Task: estimate the PBEsol result for a CaTiO3-based perovskite alloy with 1 La on the Ca sublattice and 1 N on the O sublattice per 8 formula units (lowest arrangement found, stress-free, space group P1, pseudocubic axes a ≤ b ≤ c, single domain at 0 K and fixed strain) (remark: the same calculation in r2SCAN+rVV10 missed its lab check; functionals disagree on how polar it is; seems to include a switch that may be irreversible; the cell is polar, so this may be a frozen ferroelectric's response; r2SCAN+rVV10 overestimates undoped CaTiO3's permittivity).
Answer: εr along c between E = −1 and +1 MV/cm 175, electric polarisation induced by a 1 MV/cm field in the less polarisable sense of the c axis 10.89 μC cm⁻², energy-storage density W at E = 1 MV/cm (E ∥ c, stiffer polarity) 4.63 J/cm³, ΔPc at 1 MV/cm (E ∥ c, softer sense) 19.90 μC cm⁻² and electrostatic energy density stored under a field of 1 MV/cm applied in the softer sense of the c axis 5.18 J/cm³

Task: estimate the transition-state theory on optB88-vdW//r²SCAN+rVV10 (no better than guessing on published processes) result for the initial uptake of methoxo(methyl)bis(methylcyclopentadienyl)hafnium with no inhibitor on a-Si3N4 (4.3 NH2/nm², 4.3 NH/nm²) vs. a-SiO2 (4.1 OH/nm²) (precursor at 10 Pa) (remark: r2SCAN+rVV10 missed its lab check on sticking probabilities; first steps on ideal surfaces, not a film's selectivity; one patch of a glass that a learned potential made; the reference surface relaxed to a lower form; the slab has a lower form; this approach missed its lab check on selectivity).
Answer: log10 of the uptake selectivity for Si3N4 over SiO2 (ratio of rates) at 150 °C -6.7, log10 of the uptake selectivity for Si3N4 over SiO2 (ratio of rates) at 250 °C -7.1 and log10 of the uptake selectivity for Si3N4 over SiO2 (ratio of rates) at 350 °C -7.3